DFT results

harmonic transition-state theory on RPBE//rev-vdW-DF2 run on HI(a) → H(a) + I(a) on the Mo(110) surface predosed with oxygen to a coverage of 10.7 atoms/nm², lateral cell area: 1.12 nm² (remark: the layer rearranges into a lower form than its reference; the layer has a lower arrangement that the search missed; the saddle is mainly another motion than the bond's breaking) finished: log10 of the reverse rate constant in s⁻¹ at 300 °C, per site at unit coverages = -3.0